Simulation summary

Crystal & Space group & System & Functional & net spin magnetization summed over all C sites [electrons] & net spin magnetization summed over all Cr sites [electrons] & net spin magnetization summed over all Si sites [electrons] \\
\hline
4H-SiC & P63mc & Cr on Si's site, 4H polytype, charge -1, spin 3/2, on the quasi-cubic site of Si, about Cs symmetry & DD-PBE0 on HSE06 geometries & 0.01 & 2.75 & 0.24 \\